Q: What does MACE-MPA-0 (machine-learned potential) give for a neutral Mg vacancy in Mg2CoAl3 (space group P63/mmc) (36-atom cell, from the pure elements)?
A: The formation energy E_f is 1.4 eV.

Q: What does LDA give for a neutral F vacancy (site 3 of 3) in CsY2F7 (space group Cmmm) (40-atom cell, from the pure elements) (remark: doubtful: it includes the strain energy of another functional's geometry)?
A: The formation energy E_f is 6.9 eV.

Q: What does LDA give for a neutral Nb vacancy (site 2 of 2) in C4Nb3Ti5 (space group #8) (24-atom host supercell, chemical potentials taken from the elemental phases) (remark: doubtful: it includes the strain energy of another functional's geometry)?
A: The formation energy E_f is 4.4 eV.

Q: What does WC give for a neutral Pt vacancy (14-fold site) in AgPt3Sc4 (space group #166) (32-atom host supercell, chemical potentials taken from the elemental phases) (remark: doubtful: it includes the strain energy of another functional's geometry)?
A: The formation energy E_f is 3.0 eV.

Task: estimate the r2SCAN+D4 result for a neutral In vacancy (site 2 of 3) in In3Al4P6As (space group Cm) (42-atom cell, from the pure elements).
Answer: formation energy E_f 4.7 eV

Task: estimate the PET-OMat-S (machine-learned potential) result for a neutral S vacancy (next to 5 Ba and 1 Sn) in Ba3SnS4 (space group Pmm2) (32-atom cell, from the pure elements).
Answer: formation energy E_f 3.5 eV

Task: estimate the MACE-MPA-0 (machine-learned potential) result for a neutral In vacancy (site 2 of 3) in Al3As8Ga2In3 (space group #8) (48-atom host supercell, chemical potentials taken from the elemental phases).
Answer: formation energy E_f 1.9 eV

Q: What does r2SCAN give for neutral Ga on the Sb site (site 2 of 6) in Ga7InSb8 (space group #25) (32-atom host supercell, chemical potentials taken from the elemental phases)?
A: The formation energy E_f is 1.2 eV.

Q: What does PBEsol give for a neutral C vacancy (site 2 of 3) in C8Ta5Ti3 (space group #12) (32-atom host supercell, chemical potentials taken from the elemental phases)?
A: The formation energy E_f is 0.7 eV.

Task: estimate the HSE06 result for a neutral Ge vacancy (next to 2 Ge, 5 Pt and 1 W) in WPt2Ge3 (space group Pmc21) (24-atom cell, from the pure elements) (remark: doubtful: it includes the strain energy of another functional's geometry).
Answer: formation energy E_f 2.7 eV

Q: What does vdW-DF2 give for a neutral Sb vacancy (site 4 of 4) in AlIn7Sb8 (space group #38) (32-atom host supercell, chemical potentials taken from the elemental phases) (remark: doubtful: it includes the strain energy of another functional's geometry)?
A: The formation energy E_f is 1.3 eV.

Task: estimate the HSE06 result for a neutral Si vacancy in CaNi3Si2 (space group P6/mmm) (36-atom cell, from the pure elements) (remark: doubtful: it includes the strain energy of another functional's geometry).
Answer: formation energy E_f 2.0 eV

Task: estimate the r2SCAN result for neutral In on the Sb site in Au2InSb (space group #187) (32-atom host supercell, chemical potentials taken from the elemental phases) (remark: doubtful).
Answer: formation energy E_f -0.6 eV

Q: What does PBEsol give for a neutral Ga vacancy (site 3 of 3) in AlGa3In4Se8 (space group #111) (32-atom host supercell, chemical potentials taken from the elemental phases)?
A: The formation energy E_f is 2.8 eV.

Task: estimate the HSE06 result for a neutral Ir-on-Ti antisite in LaTi2Ir2 (space group I4/mmm) (25-atom cell, from the pure elements) (remark: doubtful: it includes the strain energy of another functional's geometry).
Answer: formation energy E_f 0.9 eV

Q: What does BEEF-vdW give for a neutral Br vacancy (next to 1 Cu) in CuZrBr6 (space group C2) (32-atom cell, from the pure elements) (remark: doubtful: it includes the strain energy of another functional's geometry)?
A: The formation energy E_f is 0.8 eV.